First-principles data

Si: the Si(001) surface with 2 Br and 1 H added, and 2 Si removed, structure 5c6a05
functional: r²SCAN
energy from the start: 0.11 eV